- Pb5STe4 (space group I4/mmm), -1.5% biaxial strain in the (001) plane: GGA-PBE volume 33.0 A^3/atom